Computed values

## CO adsorbed at the bare (100) facet of TaC, molecular adsorbate, areal density 0.78 nm⁻²
r2SCAN+rVV10 results
closest bonding distance of adsorbate C to surface Ta: 2.15 Å
largest change in C-O bond length on adsorption: 0.016 Å